Simulation summary

With r²SCAN, we obtain for the (10-10) surface of SrAgCu2Sb2 (space group P-3m1) (15.2 Å film) a surface energy per unit area of 0.74 J m⁻².
With LDA, we obtain for the (11-20) surface of VCu2 (space group P6/mmm) (8.3 Å film) (remark: doubtful: it includes the strain energy of another functional's geometry) a surface energy per unit area of 2.62 J m⁻².
Calculations on the (010) surface plane of HfPdSi2 (space group Pmc21) (20.9 Å thick film) with r²SCAN yield a surface energy per unit area of 2.56 J m⁻².
With r2SCAN+rVV10, we obtain for the (010) surface of Mn2ZrWO8 (space group Cmmm) (10.5 Å film) (remark: not the ground state) a surface energy per unit area of 0.55 J m⁻².